Calculated properties

crystal  space group  system  theory  remark  result  experiment
AuMnSb  F-43m  -  PBE  not the ground state  lowest Γ-point phonon frequency excluding acoustic modes (imaginary reported as negative) 118.1 cm⁻¹  -
ordered Cd0.5Hg0.5Se  P3m1, no. 156  under uniaxial strain of -2.4% in the [1-100] direction  PET-OMAD-S (machine-learned potential)  -  lowest Γ-point phonon frequency excluding acoustic modes (imaginary reported as negative) 24.06 cm⁻¹  -
NiAs-type NbS  -  -  PBEsol  -  lowest Γ-point phonon frequency excluding acoustic modes (imaginary reported as negative) 155.0 cm⁻¹  -
ZnScAlO4  R3m  -  MACE-MPA-0+D3(BJ) (machine-learned potential)  -  lowest Γ-point phonon frequency excluding acoustic modes (imaginary reported as negative) 91.74 cm⁻¹  -
ordered Mg0.25Zn0.75O  Cm, no. 8  (100) biaxial strain, ε∥ = +2.4%, ε⊥ = 0  rigid-ion Morse (force field)  -  lowest Γ-point phonon frequency excluding acoustic modes (imaginary reported as negative) 120.7 cm⁻¹  -
In2GaPAs2  Cm, no. 8  (001) biaxial strain, ε = +2%  PBEsol  -  lowest Γ-point phonon frequency excluding acoustic modes (imaginary reported as negative) 58.87 cm⁻¹  -
NbAs  I4_1md, no. 109  -  PBEsol  -  lowest Γ-point phonon frequency excluding acoustic modes (imaginary reported as negative) 149.8 cm⁻¹  -
MoN2  P63/mmc  -  PET-OMat-S (machine-learned potential)  -  lowest Γ-point phonon frequency excluding acoustic modes (imaginary reported as negative) 165.6 cm⁻¹  -
ordered Cd0.5Zn0.5S  P3m1, no. 156  (11-20) biaxial strain, ε = -2%  Stillinger-Weber (force field)  -  lowest Γ-point phonon frequency excluding acoustic modes (imaginary reported as negative) 108.7 cm⁻¹  -
ordered CsCl0.5I0.5  R-3m, no. 166  -  PBEsol  -  lowest Γ-point phonon frequency excluding acoustic modes (imaginary reported as negative) 47.32 cm⁻¹  -
β-Ge3N4  P63/m  -  MACE-MPA-0 (machine-learned potential)  -  lowest Γ-point phonon frequency excluding acoustic modes (imaginary reported as negative) 106.8 cm⁻¹  -
WMoS2Se2  -  two-dimensional crystal  PET-MAD-S 1.6+D3(BJ) (machine-learned potential)  -  lowest Γ-point phonon frequency excluding acoustic modes (imaginary reported as negative) 120.8 cm⁻¹  -
monoclinic ZrO2  -  -  PBE  -  lowest Γ-point phonon frequency excluding acoustic modes (imaginary reported as negative) 100.5 cm⁻¹  -
SrTiO3  R3m  +1.5% biaxial strain in the (11-20) plane  PBE  doubtful: the cells may differ in a second way, such as a distortion that only some of them made, so their differences needn't come from the stated change  lowest Γ-point phonon frequency excluding acoustic modes (imaginary reported as negative) 95.86 cm⁻¹; average high-frequency dielectric constant 5.681; static refractive index n(0) averaged over directions 2.384  unstrained SrTiO3 (Pm-3m): electronic permittivity 6.1 (refractive index squared), refractive index 2.49 (average index, visible)
tetradymite-type Sb2SeTe2  R-3m, no. 166  shear strain of +1.5% between the [11-20] and [0001] directions  PBE+D3(BJ)  -  lowest Γ-point phonon frequency excluding acoustic modes (imaginary reported as negative) 47.74 cm⁻¹  -
In2AlP2As  P3m1  -  GFN1-xTB (tight binding)  -  lowest Γ-point phonon frequency excluding acoustic modes (imaginary reported as negative) 25.18 cm⁻¹  -
CrNbO4  Pmn2_1, no. 31  -  PBEsol  -  lowest Γ-point phonon frequency excluding acoustic modes (imaginary reported as negative) 44.83 cm⁻¹  -
YSc2N3  C2/m, no. 12  -  PET-OMat-S (machine-learned potential)  -  lowest Γ-point phonon frequency excluding acoustic modes (imaginary reported as negative) 136.7 cm⁻¹  -
Ga2S2Se  Imm2, no. 44  (100) biaxial strain, ε = +2.4%  PBEsol  -  lowest Γ-point phonon frequency excluding acoustic modes (imaginary reported as negative) 41.62 cm⁻¹  -
Li2TaNbO6  R-3  -  PBEsol  -  lowest Γ-point phonon frequency excluding acoustic modes (imaginary reported as negative) -93.20 cm⁻¹; average high-frequency dielectric constant 5.860; static refractive index n(0) averaged over directions 2.421; birefringence (ne − no) 0.108  -
HfNb3Si4  Pm, no. 6  -  PET-OMAD-S (machine-learned potential)  -  lowest Γ-point phonon frequency excluding acoustic modes (imaginary reported as negative) 126.9 cm⁻¹  -
NbCoPb  F-43m, no. 216  (110) biaxial strain, ε = +3%  PBEsol  -  lowest Γ-point phonon frequency excluding acoustic modes (imaginary reported as negative) 158.8 cm⁻¹  -
Ba2SnPbO6  Fm-3m, no. 225  (001) biaxial strain, ε = +1%  PET-MAD-S 1.6+D3(BJ) (machine-learned potential)  -  lowest Γ-point phonon frequency excluding acoustic modes (imaginary reported as negative) -99.20 cm⁻¹  -
Hf2NbMo2C5  I4/mmm  -  PET-MAD-S 1.6 (machine-learned potential)  -  lowest Γ-point phonon frequency excluding acoustic modes (imaginary reported as negative) -61.86 cm⁻¹  -
LN-type ZnTiO3  -  -  PBEsol  -  lowest Γ-point phonon frequency excluding acoustic modes (imaginary reported as negative) 122.9 cm⁻¹; average high-frequency dielectric constant 6.189; static refractive index n(0) averaged over directions 2.488; birefringence (ne − no) -0.142  -
SrSi2  P-3m1, no. 164  -  MACE-MPA-0 (machine-learned potential)  -  lowest Γ-point phonon frequency excluding acoustic modes (imaginary reported as negative) 158.6 cm⁻¹  -
Pb2ZrTiO6  Pmm2, no. 25  -  rVV10+U  -  lowest Γ-point phonon frequency excluding acoustic modes (imaginary reported as negative) 47.65 cm⁻¹  -
MgGeN2  R3m, no. 160  -  MACE-MPA-0+D3(BJ) (machine-learned potential)  -  lowest Γ-point phonon frequency excluding acoustic modes (imaginary reported as negative) 142.7 cm⁻¹  -
Ge5Si9  R3m, no. 160  -  Tersoff (force field)  -  lowest Γ-point phonon frequency excluding acoustic modes (imaginary reported as negative) 49.74 cm⁻¹  -
Ga2Al2Sb3As  Fmm2, no. 42  -  PBEsol  -  lowest Γ-point phonon frequency excluding acoustic modes (imaginary reported as negative) 59.82 cm⁻¹  -
MgCu2  Fd-3m, no. 227  at a pressure of 5 GPa  EAM (force field)  -  lowest Γ-point phonon frequency excluding acoustic modes (imaginary reported as negative) 96.07 cm⁻¹  -
GeS  -  two-dimensional crystal, biaxial strain ε∥ = +2%  LAK  doubtful: it relaxed to a cell whose proportions differ from the given one's by over 8%  lowest Γ-point phonon frequency excluding acoustic modes (imaginary reported as negative) 95.74 cm⁻¹  -